Within RPBE, a single Pt adatom on Cu(100) under 1.5% of biaxial tension (remark: not checked against measurements) is found to have a ΔE_hop, easy direction of 0.950 eV and a barrier for replacement of a surface-layer atom by the adatom (exchange process) of 0.570 eV. the elementary step CH₃C(CH)(CH₂)NH₂* → CH₃C(C)(CH₂)NH₂* + H* on β-Mo₂N(001) (Mo/N termination) was studied in harmonic transition-state theory on r²SCAN+rVV10//rev-vdW-DF2 (remark: the same calculation in rev-vdW-DF2 missed its lab check on barriers), where its log10 k_fwd (s⁻¹) at 200 °C equals 10.5, its log10 k_fwd (s⁻¹) at 300 °C equals 11.0, its log10 k_fwd (s⁻¹) at 400 °C equals 11.3 and its log10 of the reverse rate constant in s⁻¹ at 300 °C, per site at unit coverages equals 8.2. Within a collision-limit estimate on PBE0-D3(BJ), the gas-phase reaction SnMe3(OEt) → SnMe3 + OEt (remark: not checked against measurements) is found to have an upper bound on log10(k∞/s⁻¹) at 200 °C of -16.2, an upper bound on log10(k∞/s⁻¹) at 300 °C of -9.9 and an upper bound on log10(k∞/s⁻¹) at 400 °C of -5.5. dissociative electron attachment to gas-phase CuF(OH) yielding F⁻ and Cu(OH) was studied in CCSD(T)//ωB97X-D3(BJ) (remark: not checked against measurements), where its minimum energy thermochemically required for the reaction at 0 K equals 0.46 eV. Within HSE06 ΔSCF on r²SCAN+rVV10 geometries, an N atom (in C6H16HfN2; bonded to 2 C and Hf, and to Hf of the surface) of the adsorbed product of the step O-H* + O-Hf(NEtMe)3* → (O)2Hf(NEtMe)2* + HNEtMe (earlier: Hf(NEtMe)4 binds at O-H and loses NEtMe as HNEtMe) on hydroxylated monoclinic HfO2(-111), with 2.3 terminal OH and 2.3 bridging OH per nm² (coverage 0.76 per nm²) (remark: not checked against measurements; the product may have lower forms) is found to have a ΔBE(N 1s) relative to N bonded to 2 C and 1 Hf in Hf(NEtMe)4(g) of -0.19 eV. A C atom (in a molecule with no bond to the surface; bonded to 2 H and 2 C; one of 2 alike) of intact adsorbed 3-hexyne on α-cristobalite SiO₂ (101) with silanol number αOH = 4.9 nm⁻² (single silanols) (at a coverage of 0.61/nm²) was studied in HSE06 ΔSCF on r²SCAN+rVV10 geometries (remark: its lab check passed, but had no case like this), where its C 1s binding energy (referenced to the vacuum level of the adsorbate-free surface, calibrated to one measured line) equals 290.98 eV. Cu on Zn's site next to Si on Zn's site in wurtzite ZnO (P63mc) (charge +1) was studied in r2SCAN (remark: such values missed their lab check), where its initial-state chemical shift of the oxygen 1s binding energy for one atom 1.2 Å from the centre of the defect, referenced to the perfect lattice equals 0.71 eV, its oxygen 1s initial-state core-level shift (CLS) in binding energy with respect to the pristine crystal, for the one atom with the lower value among 2 inequivalent types 2.4 Å from the center of the defect equals 0.28 eV, its O 1s BE shift vs. defect-free bulk in the initial-state approximation (single atom 2.4 Å from the defect centre, higher-valued of 2 environments at this distance) equals 1.33 eV, its initial-state chemical shift of the oxygen 1s binding energy for one atom 2.5 Å from the centre of the defect, referenced to the perfect lattice equals -0.11 eV, its initial-state chemical shift of the oxygen 1s binding energy for one atom 2.6 Å from the centre of the defect, referenced to the perfect lattice equals 1.28 eV and its oxygen 1s initial-state core-level shift (CLS) in binding energy with respect to the pristine crystal, for the one atom with the lower value among 2 inequivalent types 3.4 Å from the center of the defect equals 0.15 eV. N_O in amorphous In-Ga oxide (In:Ga = 1:2) (O site originally coordinated by Ga (1.83 Å) and two In (2.06 and 2.15 Å)) was studied in HSE06 (relaxed in HSE06) (remark: a learned potential made the glass; not checked against measurements, and a related check on crystals missed; the RPA puts such levels lower in energy; one site in one model), where its E_CBM - E(1+/1-) equals 0.98 eV. Within PBE0-D3(BJ)//ωB97X-D3(BJ), the gas-phase dissociative electron attachment e⁻ + SnMe3(OAc) → SnMe2(OAc) + CH3⁻ (remark: not checked against measurements) is found to have a minimum energy thermochemically required for the reaction at 0 K of 2.95 eV. Within LAK with a full core hole on r²SCAN geometries, an O atom (neighbours Ga at 1.84 Å (which has 4 O), Ga at 1.86 Å (4 O), In at 2.18 Å (5 O)) in a-InGaZnO₄ (cooling rate 270 K/ps) (defect-free, melt-quenched sample 4, broadened by 1 eV, energy scale aligned to the experimental peak of ZnO) (remark: such values missed their lab check; a learned potential made the glass) is found to have a leading-edge position of the O K-edge XAS at σ_abs = 0.25 Mb of 532.43 eV, a centre of gravity of the oxygen K-edge X-ray absorption spectrum over 528–548 eV of 538.44 eV, a position of the 1st of 2 absorption peaks at the O K edge of 533.9 eV and an O K-edge absorption peak energy (2nd of 2 peaks) of 535.9 eV. An In atom (bonded to 4 O at 2.01 to 2.10 Å) in amorphous InGaZnO_x (In/Ga/Zn molar ratio 10/1/1) (non-defective cell, melt-quench realization 4) was studied in LAK on r²SCAN geometries (remark: such values missed their lab check, which had only other elements; a learned potential made the glass), where its ¹¹⁵In quadrupolar coupling constant C_Q equals 329 MHz. gaseous TaF3 (name: tantalum trifluoride) was studied in CCSD(T)//ωB97X-D3(BJ) (remark: not checked against measurements), where its ionization energy without geometry relaxation equals 8.35 eV, its adiabatic ionization energy equals 8.27 eV, its vertical electron affinity equals 0.39 eV, its AEA equals 0.76 eV and its anion vertical electron detachment energy (VEDE) equals 1.41 eV. Within r²SCAN+rVV10, an M-phase (P21/c) Hf₀.₅Zr₀.₅O₂ (001) film with 6 layers of metal ions and vacuum on both sides (Hf and Zr ordered on alternate planes, 2 peroxide-forming O added to each side of the 27 Å² slab cell) (remark: not checked against measurements; the k-mesh can miss a band edge) is found to have a χ (from bulk CBM, face with higher E_vac) of 4.52 eV and a χ (bulk CBM, lower-E_vac side) of 4.49 eV. The reaction GeCl4(g) → GeCl3* + Cl* (dissociative adsorption) at two bonded surface atoms (bare Ge and bare Ge) on otherwise H-covered Ge(110) (1.36 nm² cell) was studied in transition-state theory on RPBE//r²SCAN+rVV10 (remark: r2SCAN+rVV10 missed its lab check on barriers), where its log10 of the rate in s⁻¹ per unoccupied site for gas-phase reactant at 1 Torr crossing the barrier at 300 °C equals -5.4, its log10 of the rate in s⁻¹ per unoccupied site for gas-phase reactant at 1 Torr crossing the barrier at 400 °C equals -4.4 and its log10 of the rate in s⁻¹ per unoccupied site for gas-phase reactant at 1 Torr crossing the barrier at 500 °C equals -3.6. Within HSE06, a Hᵢ center in sinoite (Si₂N₂O) (charge 0, spin 1/2, about Cs symmetry, nucleus: N with 3 Si at 1.72 to 1.73 Å, 2.55 Å from the atom with the most spin, mean of 2 alike) (remark: this charge is never the stable one) is found to have a ¹⁴N Fermi contact hyperfine constant of 5.94 MHz, an axial part b of the ¹⁴N hyperfine interaction (A∥ = a_iso + 2b) of 1.90 MHz, a CQ(¹⁴N) of -2.24 MHz, a η of 0.05, a spin density integrated over the atom's Voronoi cell of 0.030 electrons and a local s-channel spin population (PAW-sphere projection) of 0.002 electrons. Within HSE06+D3(BJ), an O dangling bond (backed by two Hf) near the interface of amorphous HfO₂ on monolayer WS₂ (a-HfO₂ side of interface 1, d = 1.2 Å) (remark: one site in one model; this method missed its lab check) is found to have an effective electron correlation energy, U_eff, of the defect in charge state 0 of -0.46 eV. The reaction Al(hfac)2* + F* → Al vacancy + AlF(hfac)2(g) at a top Al atom (originally bonded to 2 O and 2 F) on F-covered amorphous Al₂O₃ (7.2 F atoms/nm²) (A = 1.11 nm² per surface cell) was studied in RPBE//r²SCAN+rVV10 (remark: not checked against measurements; a state may be metastable; crowded by its periodic images; one patch of a glass that a learned potential made; the surface is metastable, as it has a lower form), where its etch product desorption energy equals 0.07 eV. Interstitial H (charge 0; as H on metal; nearest metals In at 1.9 Å, Ga at 2.5 Å, In at 3.0 Å, Zn at 3.2 Å and In at 3.3 Å) in amorphous In-Ga-Zn oxide (In:Ga:Zn = 2:1:1) was studied in LAK on r²SCAN geometries (remark: not checked against measurements; a learned potential made the glass; the structure isn't a minimum in HSE06; this form is never the stable one in HSE06), where its standard deviation of the full EPR spectrum due to In, Ga and H hyperfine splittings equals 54.8 mT, its square root of the second central moment of the full EPR spectrum due to In, Ga and H hyperfine interactions without the nucleus contributing most equals 15.3 mT and its spin PR (fraction of the ~170-atom supercell) equals 0.060. Within r²SCAN-D4/SMD//B3LYP-D4, the aqueous cleavage of the Si-O bond of Si(CH3)(OH)2-OSiH3 (a cluster model of a low-k organosilicate) by two HF (3 further explicit waters, etchant at 1 mol/L, its parts already together, associative path) (remark: this method missed its lab check; in ωB97M-V/SMD it lies below a neighboring minimum, so is no barrier from that side) is found to have a Gibbs energy ΔG of the Si–O bond-breaking transition state TS3 at 25 °C referenced to infinitely separated reactants of 45.1 kJ/mol. Within harmonic transition-state theory on RPBE//rev-vdW-DF2, cleavage of adsorbed cyclo[CH(SiH₃)CHCHCHCH] into adsorbed cyclopentadienyl and adsorbed SiH₃ on the mixed Co/Si-terminated CoSi₂(110) surface (remark: it probably has a faster way to split) is found to have a log10 k_fwd (s⁻¹) at 200 °C of -11.8, a log10 k_fwd (s⁻¹) at 300 °C of -7.6, a log10 k_fwd (s⁻¹) at 400 °C of -4.7, a log10 of the reverse rate constant in s⁻¹ at 300 °C, per site at unit coverages of -11.4 and a log10 of the reaction probability per gas-surface collision at 300 °C of -25.2. Within PBEsol, dual cation-doped m-Hf₀.₅Zr₀.₅O₂ (P21/c) with Gd on 6.25% and Ti on 3.12% of cation sites and charge-compensating vacancies on 1.56% of O sites (fully relaxed Zr₁₅Hf₁₄Gd₂TiO₆₃ supercell, one special quasi-random structure) (remark: not checked against measurements) is found to have a shortest lattice parameter of the pseudocubic cell of 5.144 Å, a pseudocubic lattice parameter bpc, with apc ≤ bpc ≤ cpc of 5.203 Å and a longest cell edge in the pseudocubic setting of 5.291 Å. Within HSE06, As on In's site in CuAu-I ordered InGaAs2 (P-4m2) (an ordered alloy, in its lowest form at each charge) (remark: not checked against measurements) is found to have a lowest principal elastic dipole moment at charge +1 and EF = Ev (positive sign: defect expands the lattice) of -2.4 eV, a middle eigenvalue of the elastic dipole tensor, charge state +1, EF at the valence band maximum (positive for lattice expansion) of 0.2 eV and a most positive principal value of the elastic dipole tensor for charge state +1, Fermi level pinned at the VBM (positive for an expansive defect) of 0.2 eV. Within ωB97M-V/SMD//B3LYP-D4, the SiH₂(OH)-Ge(GeH₃)₃ + H₂O₂ reaction in water (Si–Ge bond oxidation, cluster model of SiGe) (3 additional explicit water molecules, 1 M etchant, stepwise oxidation) (remark: this method missed its lab check) is found to have an electronic energy of the entrance-channel complex relative to the separated-reactant asymptote of -41.6 kJ/mol, a relative electronic energy of TS1 (Si–O formation and 2 H transfers, separated reactants taken as zero) of 11.5 kJ/mol, a ΔEel (separated reactants → INT1 adduct) of 8.5 kJ/mol, a second-step (2 H transfers) transition-state electronic energy relative to the reactants at infinite separation of 8.6 kJ/mol, an electronic energy of the second reaction intermediate (adduct) measured from the reactants at infinite separation of -27.4 kJ/mol and an electronic energy of the third transition state relative to the separated reactants (Ge-O forms, Si-Ge breaks, O-O breaks and H transfer) of 24.7 kJ/mol. a shorted capacitor of polar (Pca21) Hf0.5Zr0.5O2 (001) between Rh(110) electrodes (8 cation planes thick, ordered alloy, fcc Rh strained to fit the film, abrupt single-domain model, polarization counted from cubic fluorite, polarized from bottom to top, with one O moved from the film's outermost layer into the electrode at the top interface, one per 79 Å², neutral cell, planes counted from the interface that the polarization points away from) was studied in r²SCAN+rVV10 (remark: not checked against measurements), where its average cation charge from Bader analysis in cation layer 1 equals 2.59 e, its average cation charge from Bader analysis in cation layer 2 equals 2.67 e, its average cation charge from Bader analysis in cation layer 3 equals 2.67 e, its average cation charge from Bader analysis in cation layer 4 equals 2.67 e, its average cation charge from Bader analysis in cation layer 5 equals 2.67 e and its average cation charge from Bader analysis in cation layer 6 equals 2.67 e.